PBE0-D3(BJ)//ωB97X-D3(BJ) gives the gas-phase dissociative electron attachment e⁻ + CCl2I → CCl2 + I⁻ (remark: not checked against measurements) a thermochemical threshold E_th(0 K) of -1.09 eV.